DFT results

Compound  Method  Thermodynamic threshold (T = 0 K) [eV]
CCl₂I + F⁺ + 2e⁻ channel in the electron ionization of gas-phase CFCl₂I  r2SCAN-D4//ωB97X-D3(BJ)  21.80